a-InGaZnO4, O atom (neighbours Ga at 1.87 Å (which has 4 O), In at 2.09 Å (6 O), In at 2.13 Å (5 O), Zn at 2.31 Å (5 O)), defect-free, quenched sample 7, rearranged to a lower form, 1 eV broadening, energy scale calibrated to ZnO's measured peak by LAK with a full core hole on r2SCAN geometries (remark: such values missed their lab check; a learned potential made the glass) → E_onset (O K-edge, σ = 0.25 Mb) 532.16 eV, normalized first moment of the O K-edge XAS spectrum over 528–548 eV 538.55 eV, oxygen K-edge absorption peak energy (1st of 2 peaks) 533.8 eV, O K-edge absorption peak energy (2nd of 2 peaks) 538.6 eV